Calculated properties

1. ZrSnS2Se2 in #10, 2D sheet, 2-layer-thick film: PBE+D3(BJ) mean distance to the nearest neighbour 2.607 Å, height between the outermost atoms 9.190 Å, mean spacing of the layers 5.939 Å
2. orthorhombic nickel monogermanide(010) surface in #62, d_slab = 7.0 Å: DFT (PBE) mean distance to the nearest neighbour 2.348 Å, distance between the film's outermost nuclei 5.251 Å, shortest distance between two atoms 2.334 Å
3. V2FePd(110) surface in #123, d_slab = 7.6 Å: DFT (PBE) (remark: doubtful) mean distance to the nearest neighbour 2.444 Å, distance between the film's outermost nuclei 5.840 Å, shortest distance between two atoms 2.320 Å
4. 2H-WSSe, 2D sheet, 4-layer-thick film: r2SCAN+D3(BJ) mean distance to the nearest neighbour 2.449 Å, height between the outermost atoms 22.37 Å, mean spacing of the layers 6.380 Å
5. OsCoSb4(110) surface in #10, d_slab = 8.5 Å: DFT (LDA) mean distance to the nearest neighbour 2.474 Å, distance between the film's outermost nuclei 6.560 Å, shortest distance between two atoms 2.440 Å
6. thorium nitride (ThN), (001)-oriented slab, around 13 angstroms thick, outermost thorium swapped out for hafnium: DFT (PBEsol) mean distance to the nearest neighbour 2.288 Å, height between the outermost atoms 9.784 Å, distance from a replaced site to the nearest atom of the rest of the film 2.052 Å
7. PdSeS in P21/c, (001) surface, 8.5 Å film: DFT (PBEsol) mean distance to the nearest neighbour 2.267 Å, distance between the film's outermost nuclei 6.296 Å, shortest distance between two atoms 2.033 Å
8. scandium(III) nitride (ScN), (001)-oriented slab, around 9 angstroms thick, outermost scandium swapped out for aluminum: DFT (PBE) mean distance to the nearest neighbour 2.067 Å, height between the outermost atoms 6.582 Å, distance from a replaced site to the nearest atom of the rest of the film 1.990 Å
9. AgBiPCl in #160, 2D sheet, 1-layer slab: r2SCAN+D3(BJ) mean distance to the nearest neighbour 2.623 Å, height between the outermost atoms 4.499 Å, lattice constant a 3.844 Å
10. Mo3TlTe3(0001) surface in #176, d_slab = 9.1 Å: DFT (PBEsol) mean distance to the nearest neighbour 2.762 Å, distance between the film's outermost nuclei 7.029 Å, shortest distance between two atoms 2.410 Å
11. In3P2As in P3m1, (11-20) surface, 6.4 Å film: DFT (PBE) mean distance to the nearest neighbour 2.575 Å, distance between the film's outermost nuclei 4.918 Å, shortest distance between two atoms 2.537 Å
12. rock salt nickelous oxide(110) surface, d_slab = 8.7 Å: DFT (PBEsol) (remark: doubtful) mean distance to the nearest neighbour 1.990 Å, distance between the film's outermost nuclei 7.171 Å, shortest distance between two atoms 1.902 Å
13. rutile hafnium(IV) oxide(001) surface, d_slab = 11.2 Å: DFT (PBEsol) mean distance to the nearest neighbour 2.001 Å, distance between the film's outermost nuclei 9.601 Å, shortest distance between two atoms 1.928 Å
14. ordered Cd0.5Zn0.5Se0.75Te0.25(010) surface in #8, d_slab = 10.5 Å: DFT (PBEsol) mean distance to the nearest neighbour 2.495 Å, distance between the film's outermost nuclei 9.439 Å, shortest distance between two atoms 2.376 Å
15. Sn2STe in R-3m, (11-20) surface, 8.5 Å film: DFT (PBEsol) mean distance to the nearest neighbour 2.719 Å, distance between the film's outermost nuclei 6.513 Å, shortest distance between two atoms 2.635 Å
16. CdCl2-type cobaltous chloride in #166, 2D sheet, 1-layer slab: rev-vdW-DF2 mean distance to the nearest neighbour 2.415 Å, height between the outermost atoms 2.689 Å, lattice constant a 3.475 Å
17. Mn in Fm-3m, (110) surface, 13.5 Å film: DFT (PBEsol) (remark: doubtful) mean distance to the nearest neighbour 2.343 Å, distance between the film's outermost nuclei 11.88 Å, shortest distance between two atoms 2.236 Å
18. In2AlAs2Sb(100) surface in #44, d_slab = 8.5 Å: DFT (r2SCAN) mean distance to the nearest neighbour 2.576 Å, distance between the film's outermost nuclei 7.072 Å, shortest distance between two atoms 2.429 Å
19. Si2CGe in R3m, (11-20) surface, 6.9 Å film: DFT (PBE) mean distance to the nearest neighbour 2.014 Å, distance between the film's outermost nuclei 6.818 Å, shortest distance between two atoms 1.845 Å
20. ordered HfS0.5Se1.5 in #6, 2D sheet, 2-layer-thick film: r2SCAN+D3(BJ) mean distance to the nearest neighbour 2.599 Å, height between the outermost atoms 9.322 Å, mean spacing of the layers 6.170 Å
21. TaNbN(100) surface in #129, d_slab = 6.3 Å: DFT (PBE) mean distance to the nearest neighbour 2.116 Å, distance between the film's outermost nuclei 4.884 Å, shortest distance between two atoms 2.023 Å
22. 3R-MoSe2 in R3m, sheet, 4 layers: PBE+D3(BJ) mean distance to the nearest neighbour 2.529 Å, height between the outermost atoms 22.39 Å, mean spacing of the layers 6.348 Å
23. ordered KBa1.5Sr1.5(11-20) surface in #160, d_slab = 7.1 Å: DFT (PBE) mean distance to the nearest neighbour 4.251 Å, distance between the film's outermost nuclei 5.167 Å, shortest distance between two atoms 4.155 Å
24. sodium orthothiostannate (Na4SnS4) in #114, (001) face, d_slab = 13.9 Å: DFT (PBEsol) mean distance to the nearest neighbour 2.571 Å, distance between the film's outermost nuclei 12.93 Å, shortest distance between two atoms 2.383 Å